crystal & space group & case & functional & remark & total magnetic moment per cell [μ_B] & maximum local spin moment [μ_B] \\
\hline
MoSSe & P$\bar{6}$m2 & Se-site As, substitution level 1/8 & HSE03 & doubtful & 0.500 & 0.078 \\
Li$_8$P$_2$BrCl & P2/m & neutral vacancy on the P sublattice (site 2 of 2), 24 atoms/cell & HSE & doubtful & 0.500 & 0.007 \\
AlGa$_5$N$_6$ & Cm & neutral vacancy on the N sublattice (site 1 of 6), 36 atoms/cell & DFT-LDA & doubtful & 0.464 & 0.137 \\
MnCuSb & I$\bar{4}$m2 & neutral O interstitial, 24 atoms/cell & HSE & - & 0.035 & 4.233 \\
wurtzite ZnS & - & neutral H interstitial, -0.5% biaxial strain in the (0001) plane, 36-atom supercell & GGA-PBE & doubtful: the moment doesn't fit the electron count, so bands are partly filled on this k-mesh & 0.750 & 0.154 \\
Al2TaNbN4O2 & P1 & C substituting for N (site 3 of 4), 1 in 12 & GGA-PBEsol & - & 1 & 0.349 \\
thortveitite-type In$_2$Si$_2$O$_7$ & - & O-site N (site 2 of 3), with 14.3% nitrogen & PBE+D3 & - & 1 & 0.738 \\
tetragonal TiSrO$_3$ & I4/mcm & O-site Br (4-fold site), with 16.7% bromine & GGA-PBEsol & - & 1 & 0.281 \\
BiK$_3$O$_3$ & P2$_1$3 & Bi-site Pb, substitution level 1/4 & PBE+D3(BJ) & - & 1 & 0.209 \\
CoVSi & F$\bar{4}$3m & neutral vanadium antisite on the Co site, 24 atoms/cell & WC & - & 3.935 & 1.099 \\
Al$_2$Ga$_4$SbAs$_5$ & P3m1 & Al-site Be (site 2 of 2), with 25% beryllium & DFT-LDA & doubtful & 0.005 & 0.001 \\
Al$_3$GaO$_6$ & R3 & Al-site Zn (site 1 of 3), substitution level 1/12 & GGA-PBEsol & - & 0.999 & 0.122 \\
CdMgTe$_2$ & R3m & Cd-site vanadium, biaxial ε$_∥$ = +0.75% in (0001) ({111} in cubic indices), 25% V & GGA-PBEsol & - & 3 & 2.496 \\
Zn$_5$MgO$_6$ & R3 & neutral vacancy on the Zn sublattice (site 3 of 3), 24 atoms/cell & PW91 & doubtful: the moment doesn't fit the electron count, so bands are partly filled on this k-mesh & 1.062 & 0.236 \\
GeSi$_5$N$_8$ & Pm & neutral vacancy on the N sublattice (site 2 of 8), 28 atoms/cell & GGA-PBE & - & 0.992 & 0.214 \\
Zn$_4$MgO$_5$ & R3m & neutral vacancy on the Zn sublattice (site 2 of 4), 30 atoms/cell & GGA-PBEsol & doubtful: the moment doesn't fit the electron count, so bands are partly filled on this k-mesh & 1.838 & 0.305 \\
MgSc2GeO6 & P21/c & F substituting for O (site 1 of 3), 1 in 24 & GGA-PBEsol & - & 1 & 0.127 \\
LiNa$_3$I$_4$ & P$\bar{4}$3m & neutral Cu interstitial, 32 atoms/cell & GGA-PBE & - & 1 & 0.179 \\
CuAu-I ordered GaInAs$_2$ & P$\bar{4}$m2 & neutral vacancy on the As sublattice, 32 atoms/cell & GGA-PBEsol & doubtful & 0.402 & 0.028 \\
GaInS$_3$ & R32 & Ga-site Zn, substitution level 1/6 & GGA-PBE & doubtful: the moment doesn't fit the electron count, so bands are partly filled on this k-mesh & 0.761 & 0.090 \\
H$_4$NF & P6$_3$mc & F-site O, with 12.5% oxygen & r2SCAN+rVV10 & - & 1 & 0.697 \\
Zn$_5$CaO$_6$ & P3m1 & neutral vacancy on the Zn sublattice (site 4 of 5), 36 atoms/cell & r2SCAN+D3(BJ)-ATM & doubtful: the moment doesn't fit the electron count, so bands are partly filled on this k-mesh & 1.749 & 0.315 \\
SnFeCu$_2$S$_4$ & Fmm2 & Sn-site Ge, substitution level 1/4 & r²SCAN & - & 0.000 & 3.231 \\
SnAlN$_2$H & P$\bar{6}$m2 & neutral Al antisite on the Sn site, 30 atoms/cell & GGA-PBE & doubtful & 0.375 & 0.025 \\